{"compound": "amorphous HfO2 surface with an OH density of 6.7 nm⁻²", "system": "reaction O-H* + Hf(NMe2)4 → O-Hf(NMe2)3* + HNMe2 (Hf(NMe2)4 = tetrakis(dimethylamido)hafnium) at a full inhibitor layer of phenylphosphonic acid (bound by PhPO3H2 + OH* → PC6H5O3* + H* + H2O; 3.3 per nm²), less one molecule per cell,, 1.19 nm² slab cell, gas phase at 10 Pa", "method": "transition-state theory on optB88-vdW//r2SCAN+rVV10", "remark": "not checked against measurements; one patch of a glass that a learned potential made; with estimated vibrations", "log10 of the rate constant of the reaction from the adsorbed state in s⁻¹ (250 °C)": 5.1}